{"formula": "reconstructed bare monoclinic HfO2(001)", "case": "recoil ejection of O from the surface, O atom 1.59 Å below the topmost atom, with 3 O-Hf bonds to the surface, recoil along the outward surface normal, 1.06 nm² cell, 0 K", "xc": "r2SCAN molecular dynamics", "remark": "not checked against measurements", "threshold recoil energy [eV]": 12.0, "ratio of the threshold recoil energy to the frozen-atom removal energy": 1.22}